Simulation summary

ScIn3N4 (Cm), +0.8% biaxial strain in the (001) plane by PET-OMat-S+D3(BJ) (machine-learned potential) -> energy difference ΔE with respect to the unstrained lattice 1.258 meV/atom, average in-plane stress (σ_xx + σ_yy)/2 (tensile > 0) 1.613 GPa
CaAgAs (P63/mmc), +3% uniaxial strain along [11-20], other dimensions held by DFT-r2SCAN -> energy difference ΔE with respect to the unstrained lattice 7.790 meV/atom, σ (uniaxial, tension positive) 3.696 GPa
W₂MoS₆ (P3m1, trigonal), +3% equibiaxial strain in (0001) by rVV10 -> energy difference ΔE with respect to the unstrained lattice 26.04 meV/atom, average in-plane stress (σ_xx + σ_yy)/2 (tensile > 0) 7.194 GPa
zinc-blende indium monophosphide (F4̄3m, cubic), -3% equibiaxial strain in (001) by DFT-PBEsol -> energy difference ΔE with respect to the unstrained lattice 14.29 meV/atom, average in-plane stress (σ_xx + σ_yy)/2 (tensile > 0) -2.957 GPa
rock-salt NaF (Fm-3m), +1.5% biaxial strain in the (111) plane, other dimensions held by DFT-PBE -> energy difference ΔE with respect to the unstrained lattice 1.382 meV/atom, average in-plane stress (σ_xx + σ_yy)/2 (tensile > 0) 1.521 GPa
LaScAl₂O₆ (Imm2, orthorhombic), uniaxially strained by +0.5% along [001] by DFT-PBE -> energy difference ΔE with respect to the unstrained lattice 0.220 meV/atom, σ (uniaxial, tension positive) 1.547 GPa
trimagnesium diarsenide (Pn3̄m, cubic), +1.6% equibiaxial strain in (001) by DFT-r2SCAN -> energy difference ΔE with respect to the unstrained lattice 4.190 meV/atom, average in-plane stress (σ_xx + σ_yy)/2 (tensile > 0) 1.754 GPa
Hf₃Si₃N₈ (R3, rhombohedral), uniaxially strained by +0.75% along [0001] by PET-MAD-S 1.6+D3(BJ) (machine-learned potential) -> energy difference ΔE with respect to the unstrained lattice 0.702 meV/atom, σ (uniaxial, tension positive) 2.588 GPa
zinc-blende beryllium selenide (F4̄3m, cubic), uniaxially strained by -2.4% along [111] by DFT-PBEsol -> energy difference ΔE with respect to the unstrained lattice 5.199 meV/atom, σ (uniaxial, tension positive) -3.896 GPa
Ni₄GeSi₃ (Pm, monoclinic), +3% equibiaxial strain in (001) by PET-OMat-S (machine-learned potential) -> energy difference ΔE with respect to the unstrained lattice 14.49 meV/atom, average in-plane stress (σ_xx + σ_yy)/2 (tensile > 0) 5.889 GPa
InAlS3 (P63/mmc), +0.5% uniaxial strain along [11-20] by DFT-PBEsol -> energy difference ΔE with respect to the unstrained lattice 0.092 meV/atom, σ (uniaxial, tension positive) 0.298 GPa
CsRbSnF₆ (P3m1, trigonal), ε_biax = +2% in the (101̄0) plane, all other strains zero by PET-MAD-S 1.6 (machine-learned potential) -> energy difference ΔE with respect to the unstrained lattice 2.479 meV/atom, average in-plane stress (σ_xx + σ_yy)/2 (tensile > 0) 1.038 GPa
LaYCu2Sb4 (P4mm), -2.4% biaxial strain in the (110) plane by DFT-PBEsol (remark: doubtful) -> energy difference ΔE with respect to the unstrained lattice 13.52 meV/atom
MgZnO₂ (P3m1, trigonal), -2.25% equibiaxial strain in (0001) by rigid-ion Morse (force field) -> energy difference ΔE with respect to the unstrained lattice 6.455 meV/atom, average in-plane stress (σ_xx + σ_yy)/2 (tensile > 0) -4.076 GPa
wurtzite aluminium arsenide (P6₃mc, hexagonal), -3% equibiaxial strain in (0001) by MACE-MPA-0+D3(BJ) (machine-learned potential) -> energy difference ΔE with respect to the unstrained lattice 21.68 meV/atom, average in-plane stress (σ_xx + σ_yy)/2 (tensile > 0) -5.113 GPa
rosiaite (lead metaantimonate), ε_biax = +1.5% in the (112̄0) plane, all other strains zero by PET-MAD-S 1.6 (machine-learned potential) -> energy difference ΔE with respect to the unstrained lattice 4.680 meV/atom, average in-plane stress (σ_xx + σ_yy)/2 (tensile > 0) 3.235 GPa
zirconium titanate (Pc, monoclinic), ε = +1.5% along [100], all other strain components zero by DFT-PBEsol -> energy difference ΔE with respect to the unstrained lattice 2.345 meV/atom, σ (uniaxial, tension positive) 5.112 GPa
Zn₂SSe (P4̄m2, tetragonal), +2.25% equibiaxial strain in (001) by DFT-PBEsol -> energy difference ΔE with respect to the unstrained lattice 4.758 meV/atom, average in-plane stress (σ_xx + σ_yy)/2 (tensile > 0) 1.750 GPa
Cd₂Zn₂S₃Se (P3m1, trigonal), ε = +1.5% along [0001], all other strain components zero by MACE-MPA-0 (machine-learned potential) -> energy difference ΔE with respect to the unstrained lattice 1.726 meV/atom, σ (uniaxial, tension positive) 1.514 GPa
Co2Ag3Cu11 (P3m1), -0.8% uniaxial strain along [0001] by EAM (force field) -> energy difference ΔE with respect to the unstrained lattice 0.432 meV/atom, σ (uniaxial, tension positive) -1.335 GPa
CdZnSeTe (R3m, rhombohedral), -1.2% equibiaxial strain in (101̄0) by PET-OMat-S (machine-learned potential) -> energy difference ΔE with respect to the unstrained lattice 2.016 meV/atom, average in-plane stress (σ_xx + σ_yy)/2 (tensile > 0) -0.922 GPa
CsLuS₂ (P6₃/mmc, hexagonal), -1.5% equibiaxial strain in (0001) by PET-OMAD-S+D3(BJ) (machine-learned potential) -> energy difference ΔE with respect to the unstrained lattice 4.031 meV/atom, average in-plane stress (σ_xx + σ_yy)/2 (tensile > 0) -1.517 GPa
Ge3Sn (P-4m2), +1% biaxial strain in the (100) plane by MACE-MPA-0 (machine-learned potential) -> energy difference ΔE with respect to the unstrained lattice 1.610 meV/atom, average in-plane stress (σ_xx + σ_yy)/2 (tensile > 0) 0.975 GPa
SiSn (Imm2, orthorhombic), uniaxially strained by +1% along [100] by DFT-PBEsol -> energy difference ΔE with respect to the unstrained lattice 0.784 meV/atom, σ (uniaxial, tension positive) 0.943 GPa